We ran r2SCAN+rVV10 on bis(1-dimethylamino-2-propoxo)copper adsorbed on hydroxylated α-Al2O3(0001), with 15.3 bridging OH per nm² (molecular adsorption, coverage 0.73 nm⁻²) and found that its shortest adsorbate–surface Cu–O distance is 2.45 angstrom, its O-H(surf)···O hydrogen bond length (shortest, H···O) is 1.74 angstrom, its largest change in copper-nitrogen bond length on adsorption is 0.134 angstrom, its largest change in copper-oxygen bond length on adsorption is 0.022 angstrom and its largest change in carbon-oxygen bond length on adsorption is 0.017 angstrom.